Within EAM (force field), Ag2NiPd9 (No. 123) (biaxially strained by -2% in the (001) plane) is found to have an elastic strain energy of 5.553 meV/atom and a mean biaxial stress (tension positive) of -3.199 GPa.
Within PBEsol, Ag3LaSb2 (No. 164) (sheared by +2.25% between the [1-100] and [11-20] axes) is found to have an elastic strain energy of 1.622 meV/atom and a τ_shear of 1.001 GPa.
Within PBEsol, Ga2Ni4ZrHf3Sb2 (No. 5) (uniaxial [001] strain of +2.4%, laterally clamped) is found to have an elastic strain energy of 7.444 meV/atom and a uniaxial normal stress (compression negative) of 5.723 GPa.
Ga2InAlCu2Ag2Se4Te4 (No. 5) (biaxially strained by +2% in the (100) plane, cell otherwise fixed) was studied in PBEsol, where its elastic strain energy equals 7.720 meV/atom and its mean biaxial stress (tension positive) equals 2.336 GPa.
Within r2SCAN, Ba6MoWO12 (R-3) (+2% biaxial strain in the (10-10) plane) is found to have an elastic strain energy of 5.080 meV/atom and a mean biaxial stress (tension positive) of 2.344 GPa.
Tl3AsS3 (No. 160) (biaxially strained by +1.6% in the (0001) plane, cell otherwise fixed) was studied in SevenNet-0 (machine-learned potential) (remark: doubtful: it relaxed to a cell whose proportions differ from the given one's by over 8%), where its elastic strain energy equals 0.715 meV/atom and its mean biaxial stress (tension positive) equals 0.243 GPa.
ZrGeO4 (I41/a) (-1.5% biaxial strain in the (001) plane, other dimensions held) was studied in PET-OMat-S (machine-learned potential), where its elastic strain energy equals 8.469 meV/atom and its mean biaxial stress (tension positive) equals -8.690 GPa.
A nanosheet of As2Se3 (strained +2.4% along both in-plane axes) was studied in r2SCAN, where its elastic strain energy equals 5.900 meV/atom and its average in-plane stress (tensile positive) equals 1.067 N/m.
hcp Ni (P63/mmc) (-1% biaxial strain in the (10-10) plane) was studied in MACE-MPA-0 (machine-learned potential), where its elastic strain energy equals 2.386 meV/atom and its mean biaxial stress (tension positive) equals -3.551 GPa.
In5AlP6 (Pm) (+2.25% biaxial strain in the (010) plane) was studied in MACE-MPA-0 (machine-learned potential), where its elastic strain energy equals 10.58 meV/atom and its mean biaxial stress (tension positive) equals 2.890 GPa.
Within SevenNet-l3i5 (machine-learned potential), scheelite-type WPbO4 (under uniaxial strain of +0.5% in the [001] direction) is found to have an elastic strain energy of 0.070 meV/atom and a uniaxial normal stress (compression negative) of 0.281 GPa.
Within MACE-MPA-0 (machine-learned potential), Sr4WSnO8 (P4/mmm) (+3% uniaxial strain along [100]) is found to have an elastic strain energy of 6.503 meV/atom and a uniaxial normal stress (compression negative) of 4.390 GPa.
PbGe4SiN8 (I-4) (-1.6% uniaxial strain along [001]) was studied in r2SCAN, where its elastic strain energy equals 1.501 meV/atom and its uniaxial normal stress (compression negative) equals -2.373 GPa.
Within r2SCAN+rVV10, BiAs2InSe2Te4 (No. 6) (biaxially strained by -3% in the (001) plane) is found to have an elastic strain energy of 13.56 meV/atom and a mean biaxial stress (tension positive) of -2.541 GPa.
Within rev-vdW-DF2, SnZr2SSe5 (No. 8) (biaxially strained by +1.6% in the (001) plane) is found to have an elastic strain energy of 4.249 meV/atom and a mean biaxial stress (tension positive) of 1.691 GPa.
Co5Ir2Pt3 (No. 156) (biaxially strained by +1.5% in the (0001) plane) was studied in PET-OMat-S (machine-learned potential), where its elastic strain energy equals 7.855 meV/atom and its mean biaxial stress (tension positive) equals 6.072 GPa.
Rb2N2F (No. 12) (sheared by +3.6% between the [001] and [010] axes) was studied in PET-MAD-S 1.6 (machine-learned potential), where its elastic strain energy equals 1.188 meV/atom and its τ_shear equals 0.464 GPa.
Within PET-OMat-S (machine-learned potential), Bi2Lu2Cs2S (No. 139) (under uniaxial strain of +0.8% in the [100] direction) is found to have an elastic strain energy of 0.583 meV/atom and a uniaxial normal stress (compression negative) of 0.590 GPa.
CsCl-type CoSi (under uniaxial strain of -1.6% in the [001] direction) was studied in r2SCAN (remark: doubtful), where its elastic strain energy equals 2.309 meV/atom.
Within SevenNet-l3i5 (machine-learned potential), AuHgNi10 (No. 12) (sheared by +2.25% between the [010] and [100] axes) is found to have an elastic strain energy of 1.725 meV/atom and a τ_shear of 2.016 GPa.
Within EAM (force field), Mo5Ta3 (No. 44) (biaxially strained by -1% in the (100) plane) is found to have an elastic strain energy of 3.710 meV/atom and a mean biaxial stress (tension positive) of -3.625 GPa.
Ga2In3AsSb4 (No. 160) (biaxially strained by +1% in the (0001) plane, cell otherwise fixed) was studied in PET-OMAD-S (machine-learned potential), where its elastic strain energy equals 1.986 meV/atom and its mean biaxial stress (tension positive) equals 1.024 GPa.
A nanosheet of ZrHf4Se10 (strained +1.5% along both in-plane axes) was studied in MACE-MPA-0 (machine-learned potential), where its elastic strain energy equals 4.309 meV/atom and its average in-plane stress (tensile positive) equals 1.068 N/m.
Within MS0, CdMgGe (No. 216) (uniaxial [111] strain of +2.25%, laterally clamped) is found to have an elastic strain energy of 2.369 meV/atom and a uniaxial normal stress (compression negative) of 1.663 GPa.
Within SevenNet-0 (machine-learned potential), InPdF6 (No. 2) (under uniaxial strain of -2.4% in the [100] direction) is found to have an elastic strain energy of 0.565 meV/atom and a uniaxial normal stress (compression negative) of -0.541 GPa.
BiLaS (No. 129) (biaxially strained by -2.4% in the (001) plane, cell otherwise fixed) was studied in r2SCAN, where its elastic strain energy equals 21.07 meV/atom and its mean biaxial stress (tension positive) equals -5.231 GPa.
Ni2ZrSi2 (No. 139) (sheared by +4.5% between the [100] and [001] axes) was studied in MACE-MPA-0 (machine-learned potential), where its elastic strain energy equals 8.726 meV/atom and its τ_shear equals 4.484 GPa.
Within r2SCAN+rVV10, VTe2 (P63mc) (+2.25% biaxial strain in the (0001) plane, other dimensions held) (remark: doubtful) is found to have an elastic strain energy of 7.489 meV/atom and a mean biaxial stress (tension positive) of 1.945 GPa.
Within SevenNet-0 (machine-learned potential), GdKTe2 (No. 166) (under uniaxial strain of +1.5% in the [1-100] direction) is found to have an elastic strain energy of 0.825 meV/atom and a uniaxial normal stress (compression negative) of 0.490 GPa.
Within MACE-MPA-0 (machine-learned potential), SrO4 (C2/c) (+2.4% shear strain between [100] and [010]) (remark: doubtful: it relaxed to a cell whose proportions differ from the given one's by over 8%) is found to have an elastic strain energy of 0.226 meV/atom and a τ_shear of 0.236 GPa.
Within r2SCAN, a nanosheet of AlScCl6 (strained +0.75% along both in-plane axes) is found to have an elastic strain energy of 0.325 meV/atom and an average in-plane stress (tensile positive) of 0.326 N/m.
MnCsBr3 (No. 194) (biaxially strained by +2% in the (0001) plane) was studied in PET-OMat-S (machine-learned potential) (remark: not the ground state), where its elastic strain energy equals 2.011 meV/atom and its mean biaxial stress (tension positive) equals 0.436 GPa.